DFT results

formula	space group	method	remark	ΔE_mix vs. Fm-3m NaI and Fm-3m LiI [meV per atom]
Na3LiI4	Pm-3m, cubic	LDA (VWN)	doubtful: it includes the strain energy of another functional's geometry	15.72